Simulation summary

isolated Ti adatom at the B-type step (triangular microfacet) on Ag(111) by transition-state theory on PBEsol with r2SCAN+rVV10's prefactor (remark: the same calculation in r2SCAN+rVV10 missed its lab check on barriers; the adatom is metastable, as it's lower once it enters or rearranges the surface; the prefactor is assumed, and may be tenfold off; only a scale, as the barrier is under 3 kT) => rate per path of descending the step by exchange (25 °C) 4e+11 s⁻¹, rate per path of descending the step by exchange (100 °C) 5.3e+11 s⁻¹, rate per path of descending the step by exchange (250 °C) 7.3e+11 s⁻¹, rate per path of descending the step by exchange (400 °C) 8.7e+11 s⁻¹
reaction Al(N(CH3)2)I* → AlI* + N(CH3)2* on Al/Cu-terminated η2-CuAl(001) (axes b < c < a) by harmonic transition-state theory on r2SCAN+rVV10//rev-vdW-DF2 (remark: the same calculation in rev-vdW-DF2 missed its lab check on barriers; a lower path, on which other bonds change too, may exist) => log10 of the forward rate constant in s⁻¹ (200 °C) -2.2, log10 of the forward rate constant in s⁻¹ (300 °C) 0.6, log10 of the forward rate constant in s⁻¹ (400 °C) 2.5, log10 of the backward rate constant in s⁻¹ (300 °C, per site at unit coverages) 6.5
elementary step HCOOH* → HCOO* + H* on CH₃-covered Ru(0001) with 5.9 preadsorbed CH₃ per nm², periodic surface cell of 1.02 square nanometres by RPBE//rev-vdW-DF2 (remark: any barrier to entering the layer is left out) => energy of the transition state relative to the gas-phase reactant 0.25 eV
hafnon (HfSiO₄), F_O–Ti_Hf center, charge 0, spin 1/2, about Cs symmetry, nucleus: Hf with 8 O at 2.11 to 2.27 Å, 3.57 Å from the atom with the most spin by DFT-HSE06 => net spin on the atom (in its Voronoi cell) 0.003 electrons, net d spin on the atom (in its PAW sphere) 0.002 electrons
alpha-quartz SiO₂, S_O–Zr_Si center, charge +3, spin 1/2, about C1 symmetry, nucleus: S with 1 O at 1.58 Å and 1 Si at 2.34 Å, part of the defect and with the most spin by DD-PBE0 on HSE06 geometries (remark: the sign means little, as η is near 1) => quadrupole coupling eQVzz/h of ³³S 38.6 MHz
In-Ga-Zn oxide (amorphous, 1:2:1 metal atomic ratio), O atom (bonded to 1 In, 1 Ga and 1 Zn; 3.12 Å from the defect) at interstitial H (charge -1; as H on metal; nearest metals Ga at 1.6 Å, Ga at 2.7 Å, Zn at 2.7 Å, Zn at 3.0 Å and Zn at 3.3 Å) by DFT-r2SCAN (remark: not checked against measurements; a learned potential made the glass; usually not the lowest form at this charge; without the cell's charged background, about 0.2 eV higher per unit of positive charge; with the core hole its sign may differ) => initial-state O 1s binding-energy shift (relative to its element's mean in the defect-free film) -0.30 eV, initial-state O 1s binding-energy shift (relative to the same atom without the defect) -0.12 eV
single Hf atom on freestanding 1H-phase NbS₂ monolayer with two S vacancies on opposite faces at nearest sites, at the relaxed adatom position by rev-vdW-DF2 => Bader charge of Hf 1.13 e, Hirshfeld moment of Hf 0.00 μB, net spin moment 0.0 μB, shortest Hf-S distance 2.41 Å, shortest Hf-Nb distance 2.78 Å
the reaction HCHO* → HCO* + H* on Rh(111) precovered with 1.9 (MeCp) per nm², 1.57 nm² cell by harmonic transition-state theory on RPBE//rev-vdW-DF2 (remark: any barrier to entering the layer is left out) => log10 of the reaction probability per collision from the gas (300 °C, if the layer doesn't block it) -2.7
monoclinic ZrO2 (P21/c), Co on Zr's site, charge +2, spin 5/2, about C1 symmetry, nucleus: O with 1 Co at 2.08 Å and 3 Zr at 2.11 to 2.23 Å, 2.08 Å from the atom with the most spin by DFT-HSE06 (remark: a lower, rearranged state exists; the ground state is unsure) => isotropic ¹⁷O hyperfine coupling a -12.6 MHz, axial ¹⁷O hyperfine coupling b (A∥ = a + 2b) -3.59 MHz, quadrupole coupling eQVzz/h of ¹⁷O -2.14 MHz, field-gradient asymmetry η 0.36, net spin on the atom (in its Voronoi cell) 0.102 electrons, net s spin on the atom (in its PAW sphere) 0.008 electrons
amorphous InGaZnO4 with 6.9 OH per nm², band of the O-H stretch of weakly hydrogen-bonded OH bonded to two Zn (one mode per cell) at the reacting site after the step O-H* + HfCl4 → O-HfCl3* + HCl, 1.2 nm² cell by DFT-PBEsol (remark: one small patch, and a learned potential made the glass; the product may have lower forms) => mean length of the stretching bonds 0.981 Å
wurtzite AlN, Ti_Al–Hᵢ center, total magnetic moment 1 μB for q = +1 and 0 μB for q = 0, metastable configuration at q = +1 by HISS + one-dimensional multiphonon theory with HSE06 coupling (remark: one charge is never the lowest (negative U); such values missed their lab check badly, and real capture can be far faster) => direct multiphonon capture cross-section at 300 K (hole capture at charge 0) 2.2e-16 cm²
a-InZnO (In:Zn = 1:2), O atom (bonded to 2 In and 2 Zn; 3.13 Å from the defect) at interstitial H (charge -1; as H on metal; nearest metals Zn at 1.6 Å, Zn at 1.7 Å, In at 2.8 Å, Zn at 2.8 Å and Zn at 3.3 Å) by LAK on r2SCAN geometries (remark: such values missed their lab check; a learned potential made the glass; usually not the lowest form at this charge) => quadrupole coupling C_Q of ¹⁷O 2.40 MHz
SiC (No. 216), F interstitial at the C-core 30° Shockley partial dislocation, Burgers vector 1/6⟨112⟩, line along ⟨110⟩, glide plane (111), core structure: glide set, with its core atoms paired along the line, one defect per 12.3 Å of line by DFT-r2SCAN (remark: this method missed its lab check in Si) => binding energy to the dislocation (positive if they attract, Fermi level at mid-gap, charge -1 at the core and +1 in the bulk) 4.35 eV, binding energy to the dislocation (positive if they attract, charge +1) 3.63 eV, binding energy to the dislocation (positive if they attract, charge -1) 4.05 eV
Mo(110), with half a layer of O in threefold hollows (2×1), one impact of a neutral 50 eV Ar atom, incident along the normal, aimed at a point 0.1 Å from the middle of the widest gap between the top atoms, on a line that passes 1.57 Å from Mo 0.1 Å below the top and 1.60 Å from Mo 0.1 Å below the top, slab at 0 K by r2SCAN molecular dynamics (remark: not checked against measurements; one trajectory, not a mean) => number of the slab's bonds left broken 0.00
clean (101̄0)-oriented GaN surface, surface Ga atom (bonded to 3 N, and to O of the adsorbate; level with the adsorbate-free surface's top heavy atom) beside intact adsorbed HCOOH, adsorption density 1.01 nm⁻² by r2SCAN on r2SCAN+rVV10 geometries (remark: at best metastable, as a reacted form is lower) => Bader charge of Ga (ground state) 1.69 e, Bader charge of Ga (with the core hole, counting its charge) 2.00 e
AlGa₃P₄ (No. 215), Fe_Ga, chemically ordered alloy, growth conditions giving the lowest formation energy, Δμ(Fe) = -0.09 eV, Δμ(Ga) = -0.25 eV with respect to elemental Fe and Ga by r2SCAN with HSE06 band edges (remark: not checked against measurements) => formation energy with Fermi level at valence band top (charge +2) 2.41 eV, formation energy with Fermi level at valence band top (charge 0) 1.49 eV, formation energy with Fermi level at valence band top (charge -1) 2.54 eV, formation energy with Fermi level at valence band top (charge -2) 4.66 eV, formation energy with Fermi level in mid gap 1.40 eV
loss of SiH₃ from adsorbed SiH₃CH₃, giving CH₃* and SiH₃*, on Si-terminated Mo₃Si(110) already carrying 3.7 PF₃ per nm², periodic surface cell of 1.35 square nanometres by rev-vdW-DF2 (remark: this method missed its lab check on clean surfaces' barriers; the layer rearranges into a higher form than its reference, and a lower one may exist) => activation barrier from the adsorbed reactant 1.15 eV, reverse activation barrier from the separately adsorbed products 0.80 eV, energy of the transition state relative to the gas-phase reactant 0.18 eV, energy of the transition state less that on the clean surface, both relative to the gas 0.72 eV
Si₂CN₄ (No. 41), In_C, μ_In − μ_In(elemental) = -0.23 eV, μ_C − μ_C(elemental) = 0 eV by r2SCAN with HSE06 band edges + a polaron self-interaction correction (remark: the host itself is unstable; the chemical potentials are unsure; not converged with the cell's size; not checked against measurements) => formation energy with Fermi level at valence band top (charge 0) 5.11 eV
clean C54 TiSi₂(001) surface, surface Si atom (bonded to 2 Si and 3 Ti, and to S of the adsorbate; 0.1 Å below the adsorbate-free surface's top heavy atom) beside adsorbed atomic S, adsorption density 0.64 nm⁻² by r2SCAN+rVV10 (remark: the thin slab distorts; the surface is metastable, as it has a lower form) => shortest bond length Si-Si 2.47 Å, longest bond length Si-Si 2.51 Å, shortest bond length Si-Ti 2.52 Å, longest bond length Si-Ti 2.73 Å, bond length Si-S (to the adsorbate) 2.24 Å
Mn_Ni at the Σ7 (321)[1̄11] STGB in CsCl-type NiAl, solute coverage 1.09 atoms/nm² by DFT-PBEsol (remark: not checked against measurements) => segregation energy from the same sort of site in bulk NiAl (negative if bound) (most stable site) -0.26 eV
interstitially incorporated In in amorphous Ta₃N₅, +3 charge state, Fermi level at the middle of the gap, averaged over supercells using the most stable site in each by DD-PBE0 on r2SCAN geometries (remark: not checked against measurements; a learned potential made the glass) => solution energy (against a free In atom) -3.48 eV
gaseous Te(SiH3)Cl, name: chloro(silyl)tellurium by G0W0@ωB97X-D3(BJ)//ωB97X-D3(BJ) => binding energy of occupied level 1 (counted from the highest, with levels of like energy grouped) 8.6 eV
body-centered tetragonal NbO₂ (No. 88), Naᵢ by DFT-HSE06 => distance from the Na atom to its nearest neighbour, O (charge +1) 2.02 Å, distance from the Na atom to its nearest neighbour, O (charge 0) 2.02 Å
In-Ga-Zn oxide (amorphous, 5:1:3 metal atomic ratio), Ga atom (bonded to 4 O; 3.65 Å from the defect) at an O vacancy holding one H (charge -1; as H on metal; the missing O was bonded to 2 In and 2 Zn; nearest metals Zn at 1.7 Å, Zn at 2.0 Å, In at 2.3 Å, In at 2.4 Å and Ga at 3.5 Å) by DFT-r2SCAN (remark: not checked against measurements; a learned potential made the glass; it may ionize in a larger cell; metals trap two of the electrons, and in HSE06 such forms are almost never as stable as charge +1; without the cell's charged background, about 0.2 eV higher per unit of positive charge; with the core hole its sign may differ) => initial-state Ga 1s binding-energy shift (relative to its element's mean in the defect-free film) -0.04 eV, initial-state Ga 1s binding-energy shift (relative to the same atom without the defect) 0.00 eV
gaseous WF4(NH2), name: amidotetrafluorotungsten by G0W0@ωB97X-D3(BJ)//ωB97X-D3(BJ) (remark: not checked against measurements) => binding energy of occupied level 13 (counted from the highest, with levels of like energy grouped) 27.9 eV, binding energy of occupied level 14 (counted from the highest, with levels of like energy grouped) 35.7 eV, binding energy of occupied level 15 (counted from the highest, with levels of like energy grouped) 36.5 eV, binding energy of occupied level 16 (counted from the highest, with levels of like energy grouped) 37.3 eV
gaseous Pt(vtms)(CO)2, name: dicarbonyl(vinyltrimethylsilane)platinum by binary-encounter-Bethe (BEB) theory on Hartree-Fock orbitals with an ωB97M-V threshold (remark: not checked against measurements) => peak total electron-impact ionization cross section 27.0 Å², electron energy at the peak of the ionization cross section 78 eV
amorphous-phase Ga₂O₃, O atom (neighbours Ga at 1.85 Å (which has 5 O), Ga at 1.89 Å (4 O), Ga at 1.90 Å (5 O); 2.39 Å from the defect) at an O vacancy (charge +2; the missing O was bonded to 4 Ga; nearest metals Ga at 2.0 Å, Ga at 2.1 Å, Ga at 2.5 Å, Ga at 2.7 Å and Ga at 3.1 Å), spectral broadening 1 eV, measured ZnO peak used as the energy calibration standard by r2SCAN with half a core hole (remark: such values missed their lab check; a learned potential made the glass) => onset of the O K-edge absorption (where the cross-section reaches 0.25 Mb) 533.33 eV, centroid of the O K-edge absorption (over 528 to 548 eV) 539.44 eV, peak energy of the O K-edge absorption (1st of 3 peaks) 535.5 eV, peak energy of the O K-edge absorption (2nd of 3 peaks) 538.0 eV, peak energy of the O K-edge absorption (3rd of 3 peaks) 546.0 eV
polar orthorhombic (Pca21) Hf0.5Zr0.5O2 with Ca on 3.12% of the cation sites and W on 3.12% of the cation sites, stress-free, one quasi-random Hf15Zr15CaWO64 cell, single domain, axis 1 the long one and 3 along the polarization as counted from fluorite by DFT-r2SCAN (remark: not checked against measurements) => elastic constant C44 88 GPa, elastic constant C55 80 GPa, elastic constant C66 121 GPa
amorphous In-Ga-Zn oxide (In:Ga:Zn = 4:1:1), O atom (bonded to 2 In and 1 Zn; 3.99 Å from the defect) at an O vacancy (charge +2; the missing O was bonded to 4 In; nearest metals In at 2.2 Å, In at 2.5 Å, In at 2.5 Å, In at 2.6 Å and In at 3.1 Å) by HSE06 on r2SCAN geometries (remark: such values missed their lab check; a learned potential made the glass) => quadrupole coupling C_Q of ¹⁷O 6.04 MHz
free-standing (111) slab of monoclinic (P21/c) Hf₀.₅Zr₀.₅O₂ with 5 cation layers, Hf and Zr ordered in alternating planes, 4 × (O → 2 F) per face per 49 Å² surface cell by one-shot HSE06 on r2SCAN+rVV10 orbitals and geometries (remark: not checked against measurements; the k-mesh can miss a band edge) => ionisation energy (mean of both faces) 10.64 eV, electron affinity (mean of both faces) 5.03 eV
unfunctionalized RuAl(110), ordered monolayer of the thiol C6HF5S (R-SH → RS* + ½ H2, R = pentafluorophenyl), molecular coverage 2.66 nm⁻², 1 per periodic cell by rev-vdW-DF2 (remark: r2SCAN+rVV10's magnetism here may be an artefact; a packing with broken molecules is lower, so the layer may not last) => mean number of bonds to the surface 2 per molecule, mean bond length from the molecule's S to the surface's Ru 2.34 Å
volume diffusion of Y in fcc Ir by DFT-PBEsol (remark: the same calculation in r2SCAN missed its lab check) => migration barrier of the pair of substitutional Y and a vacancy on Ir sites 2.62 eV